When the reaction Hf(MeCp)2(NH2)* → Hf(MeCp)(NH2)* + (MeCp)* on Hf/N-terminated HfN(100) is calculated with optB88-vdW//rev-vdW-DF2 (remark: this method puts whole depositions too far uphill), the ΔEr (each adsorbed species calculated separately) is -0.57 eV.